* WV2IrO8 [Imm2]: DFT (r2SCAN) (remark: doubtful) volume 11 Å3/atom